1. tetragonal In1 Mg2 Rh4 Sc1 in #123: r²SCAN reflectivity for light of wavelength 450 nm 48 %, reflectivity for light of wavelength 550 nm 55 %, reflectivity for light of wavelength 633 nm 55 %, reflectivity for light of wavelength 650 nm 55 %
2. tetragonal Al2 Ge1 Ni5 in #139: r²SCAN reflectivity for light of wavelength 450 nm 45 %, reflectivity for light of wavelength 550 nm 58 %, reflectivity for light of wavelength 633 nm 60 %, reflectivity for light of wavelength 650 nm 61 %
3. tetragonal Ru1 Y2 Zn4 in #129: r²SCAN reflectivity for light of wavelength 450 nm 56 %, reflectivity for light of wavelength 550 nm 53 %, reflectivity for light of wavelength 633 nm 59 %, reflectivity for light of wavelength 650 nm 58 %
4. Er2Pt in Pnma: r²SCAN reflectivity for light of wavelength 450 nm 46 %, reflectivity for light of wavelength 550 nm 52 %, reflectivity for light of wavelength 633 nm 50 %, reflectivity for light of wavelength 650 nm 50 %